Calculated properties

CsLiTiS₃ (space group Cmcm) was studied in r²SCAN, where its average volume of cesium atoms by Bader partitioning equals 34.7 Å³, its average volume of lithium atoms by Bader partitioning equals 3.9 Å³, its average volume of titanium atoms by Bader partitioning equals 9.7 Å³ and its average volume of sulfur atoms by Bader partitioning equals 32.1 Å³. huntite (CaMg₃(CO₃)₄) was studied in r²SCAN, where its average volume of calcium atoms by Bader partitioning equals 12.1 Å³, its average volume of magnesium atoms by Bader partitioning equals 4.7 Å³, its average volume of carbon atoms by Bader partitioning equals 2.8 Å³ and its average volume of oxygen atoms by Bader partitioning equals 13.8 Å³.